DFT results

| Compound | System | Method | Remark | Zr 3d5/2 binding energy shift relative to the substrate peak [eV] |
|---|---|---|---|---|
| hydroxylated (-111) surface of monoclinic ZrO2 with 4.5 bridging OH groups per nm² | surface Zr atom (bonded to 8 O; 1.9 Å below the adsorbate-free surface's top heavy atom) beside intact adsorbed CF3COOH, θ = 0.75 nm⁻² | HSE06 ΔSCF on r2SCAN+rVV10 geometries | its lab check passed, but had no case like this; at best metastable, as a reacted form is lower; a bond of the surface opens; less sure for a transition metal in a compound | 0.20 |